First-principles data

formula	symmetry	system	functional	remark	classical barrier for nonradiative electron capture in the 0 charge state [eV]
alpha-quartz GeO2	P3_121, #152	Ga replacing Ge (Ga_Ge)	DD-RSH-CAM	this method missed its lab check on levels	1.56